Calculated properties

Within transition-state theory on rev-vdW-DF2//r²SCAN+rVV10 (no better than guessing on published processes), the initial uptake of SnCl4 with no inhibitor on bare Si(100) in the p(2×2) buckled-dimer reconstruction relative to OH-terminated amorphous SiO₂ (4.1 groups/nm²) (precursor gas at 10 Pa) (remark: this method missed its lab check on sticking probabilities; first steps on ideal surfaces, not a film's selectivity; one patch of a glass that a learned potential made; the slab has a lower form; this approach missed its lab check on selectivity; uptake on SiO2 may be too low; uptake on bare Si may be too high) is found to have a log10[r_uptake(bare Si)/r_uptake(SiO₂)] at 250 °C of 5.5, a log10[r_uptake(bare Si)/r_uptake(SiO₂)] at 400 °C of 5.2 and a log10[r_uptake(bare Si)/r_uptake(SiO₂)] at 550 °C of 5.0.